First-principles data

When the ordered ReSe₀.₅S₁.₅(001) surface (P-1, #2) is calculated with r2SCAN+rVV10, the surface formation energy is 0.18 J/m2. When CdZn₂As₂ (I4₁/acd, #142) is calculated with r2SCAN+rVV10, the ρ is 5.98 g/cm^3, the energy relative to competing phases is 3 meV atom⁻¹ and the crystal binding energy relative to isolated atoms is 2.34 eV atom⁻¹. We ran r²SCAN on NdB2C2 (P4/mbm) and found that its electrical resistivity of a square nanowire 8 nm wide at 300 K (r2SCAN) is 34.4 micro-ohm cm. We ran r2SCAN+rVV10 on the cinnabar-type mercury selenide(11-20) surface (P3₂21, #154) and found that its surface formation energy is 0.37 J/m2. When BiIrS (P2₁3, #198) (temperature: 300, mass of: S, mass: 79.0) is calculated with Boltzmann equation in r2SCAN+rVV10, with S's mass set to 79, the coherence fraction κ_C/(κ_P + κ_C) at 300 K from r2SCAN BTE calculations with one element's mass modified is 1.00 %, the four-phonon contribution to the total scattering rate of heat-carrying phonons at 300 K with one element's mass modified (BTE, r2SCAN) is 3.0 %, the κ-weighted median phonon MFP at 300 K with mass substitution on one element (Boltzmann transport, r2SCAN meta-GGA) is 112.6 nm, the lattice thermal conductivity along the a axis at 300 K from the Boltzmann transport equation in r2SCAN with the atomic mass of one element changed is 11.24 W m⁻¹ K⁻¹, the κ_L along b at 300 K (r2SCAN, phonon BTE, modified mass for one element) is 11.24 W m⁻¹ K⁻¹ and the lattice thermal conductivity along the c axis at 300 K (BTE, r2SCAN, one element's mass modified) is 11.24 W m⁻¹ K⁻¹. When Ca2P (R-3m) is calculated with r²SCAN, the heat of formation is -1.02 eV atom⁻¹. We ran r2SCAN+U on NiPd₂O₃ (Cccm, #66) and found that its ρ is 7.39 g/cm^3 and its energy relative to competing phases is 52 meV atom⁻¹. When CrB-type tantalum monoboride is calculated with r2SCAN, harmonic, the lowest Γ-point optical phonon frequency (r2SCAN, negative if imaginary) is 165 1/cm, the maximum Γ-point phonon frequency ω_max (r²SCAN, no non-analytic term correction) is 599 1/cm, the softest cell-doubling zone-boundary phonon in r2SCAN (imaginary frequencies given as negative) is 131 1/cm, the max. imag. phonon freq. (r2SCAN, listed as negative, 0 if none) is 0 1/cm, the maximum phonon frequency (r2SCAN) is 683 1/cm and the avg. phonon freq. (DFT, r2SCAN) is 377 1/cm.